Computed values

C6H8CuN10O2 (space group P21/c) was studied in r2SCAN+rVV10, where its nearest-neighbour bond length d(N–H) equals 1.03 Å, its nearest-neighbour bond length d(C–H) equals 1.09 Å, its nearest-neighbour bond length d(C–O) equals 1.25 Å, its shortest N–N bond length equals 1.30 Å, its nearest-neighbour bond length d(C–N) equals 1.33 Å and its nearest-neighbour bond length d(Cu–N) equals 1.94 Å. Within r2SCAN+U shifted to the HSE06 gap, triclinic CuNiP2O7 (space group P-1, No. 2) is found to have a static index of refraction (electronic only) of 1.75, a clamped-ion dielectric permittivity ε(∞) of 3.05, a n at 589 nm of 1.77, a static electronic birefringence of 0.123, an optical birefringence at 589 nm of 0.143 and a V_d of 34. Ba5Y8Mn4O21 (space group I4/m) was studied in r2SCAN+U, where its elastic modulus c16 equals 6.1 GPa. tetragonal calcium aluminum chromium oxide Ca4Al6CrO16 (space group I-4, No. 82) was studied in r2SCAN, where its elastic modulus c16 equals -1.1 GPa. NbNiAu (space group C2/m) was studied in r2SCAN, where its average volume of niobium atoms by Bader partitioning equals 13.7 Å3, its average volume of nickel atoms by Bader partitioning equals 12.9 Å3 and its average volume of gold atoms by Bader partitioning equals 18.6 Å3. Within HSE06, orthorhombic cesium magnesium aluminum fluoride CsMgAlF6 (space group Imma, No. 74) is found to have a computed lowest direct bandgap of 9.50 eV and a computed E_g^SOC of 9.34 eV. GdSi2 (space group P6/mmm) was studied in r2SCAN, where its average volume of gadolinium atoms by Bader partitioning equals 17.6 Å3 and its average volume of silicon atoms by Bader partitioning equals 20.2 Å3. tetragonal yttrium magnesium palladium germanide Y2MgPd4Ge3 (space group P-4m2, No. 115) was studied in r2SCAN, where its bulk modulus B_0 equals 115 GPa. Within r2SCAN+U, monoclinic SrVSiO5 (space group C2/c, No. 15) is found to have a log-log slope of magnetic moment versus volume of 0.40 and a K of 142 GPa. Within r2SCAN with spin–orbit coupling, tetragonal Mo-Fe compound Mo8Fe (space group I4/mmm, No. 139) is found to have a MAE density of 0.75 MJ/m³ and a magnetic anisotropy energy (MAE) of 0.64 meV per magnetic atom. tetragonal Y-Pd-Ag compound Y2PdAg (space group P4/mmm, No. 123) was studied in r2SCAN, where its V_zz at the Ag nucleus equals 0.71 ×10²¹ V/m² and its Ag quadrupolar asymmetry parameter η_Q equals 0.00. Within r2SCAN, tetragonal lithium calcium lutetium fluoride Li2CaLuF8 (space group I-4, No. 82) is found to have an enthalpy of formation of -3.53 eV/atom. tetragonal La-Ni-Ir-Al compound La2NiIr3Al4 (space group P-4m2, No. 115) was studied in r2SCAN, where its reflectivity at 450 nm equals 55 %, its reflectivity at 550 nm equals 50 %, its reflectivity at 633 nm equals 51 % and its reflectivity at 650 nm equals 52 %. Within r2SCAN+rVV10, LaSnSb (space group Cmcm) is found to have a shortest Sb–Sb bond length of 3.17 Å, a shortest Sn–Sn bond length of 3.17 Å and a nearest-neighbour bond length d(La–Sb) of 3.23 Å. Within r2SCAN+rVV10, monoclinic C10H12Br4N2Pb (space group C2/m, No. 12) is found to have a m_e* (DOS) of 6.2 m0, a N_c at 300 K of 3.8e+20 cm^-3, a gap to the next-higher conduction band of 0.00 eV, an effective mass of a hole (m*_h) of 0.67 m0, a hole density-of-states effective mass of 4.7 m0 and an effective density of states at the valence band edge at 300 K of 2.5e+20 cm^-3. Within r2SCAN with spin–orbit coupling, rhombohedral CeAg2TeO6 (space group R-3, No. 148) is found to have a valence-band spin splitting of 0.00 meV, a coefficient α of the SOC-induced valence-band spin splitting of 0.00 eV Å, a spin-orbit-induced spin splitting in the conduction band of 0.00 meV and a conduction band spin splitting parameter α_c of 0.00 eV Å.